First-principles data

Compound & Symmetry & Theory & Birefringence at 193 nm on HSE06's bands & Refractive index at 193 nm on HSE06's bands \\
\hline
Sr3Al2O6 & Cm & hybrid DFT (HSE06) & 0.071 & 1.97 \\
Li$_3$VSe$_4$ & P-43m, No. 215 & hybrid DFT (HSE06) & 0.000 & 0.99 \\
elpasolite K$_2$NaScF$_6$ & - & hybrid DFT (HSE06) & 0.000 & 1.49 \\
Sr2La2MgTi3O12 & P1 & hybrid DFT (HSE06) & 0.081 & 2.19 \\
Ba$_2$AmTiO$_6$ & P4/mmm, No. 123 & hybrid DFT (HSE06) & 0.312 & 2.17 \\
strontium samarium cobalt oxide (SrSmCoO4) & I4mm & hybrid DFT (HSE06) & 0.469 & 2.47 \\
La$_2$MgMnO$_6$ & R-3, No. 148 & hybrid DFT (HSE06) & 0.041 & 2.42 \\